First-principles data

We ran PET-OMAD-S (machine-learned potential) on intermetallic TaNbCo4Al6 (I4/mmm) (remark: without LO-TO splitting) and found that its ω_max(Γ) is 389 cm^-1.